Q: What does HSE give for a vacancy of As next to a vacancy of Ga in zinc-blende GaAs [F-43m] (charge +1, spin 1/2, about Cs symmetry, nucleus: Ga with 4 As at 2.41 to 2.51 Å, 4.6 Å from the atom with the most spin, mean of 2 alike) (remark: sensitive to the k-mesh; rough, as it's sensitive to the k-mesh; the isotropic part lacks core polarization)?
A: The gallium-69 hyperfine parameter along the principal axis of weakest coupling is -16.4 MHz, the intermediate-magnitude principal value of the ⁶⁹Ga hyperfine tensor is -16.7 MHz and the ⁶⁹Ga principal hyperfine coupling constant (largest in magnitude) is -17.8 MHz.

Q: What does r2SCAN+rVV10//rev-vdW-DF2 give for SiCl3OCH(CH3)2 on a C54 TiSi2(131) surface terminated by both Si and Ti atoms (indexed with a < b < c) (remark: the same calculation in rev-vdW-DF2 missed its lab check on binding energies)?
A: The free energy of adsorption with harmonic vibrational contributions at 200 °C and 10 Pa is 0.12 eV, the free energy of adsorption with harmonic vibrational contributions at 300 °C and 10 Pa is 0.40 eV and the free energy of adsorption with harmonic vibrational contributions at 400 °C and 10 Pa is 0.68 eV.

Task: estimate the RPBE result for Bi-doped Rh(111) with 0.25 ML Bi substituted in the surface layer (remark: the added element's arrangement is assumed).
Answer: workfunction 4.0 eV

Q: What does DFT-LDA give for rutile TiO2 with 2 In for Ti and 2 Sb for Ti in 8 formula units (lowest arrangement found, stress-free, space group Cmmm, the ideal rutile cell's axes a ≤ b, single domain at 0 K and fixed strain) (remark: the same calculation in r2SCAN+rVV10 missed its lab check; a very soft mode makes the permittivity uncertain along one axis; functionals disagree over twofold along one direction; functionals disagree on whether it's polar; undoped rutile TiO2 comes out much too soft)?
A: The smallest principal static dielectric constant ε_s,min is 20.1, the principal static dielectric constant ε_2 (ε_1 ≤ ε_2 ≤ ε_3) is 26.5 and the largest principal static dielectric constant is 2410.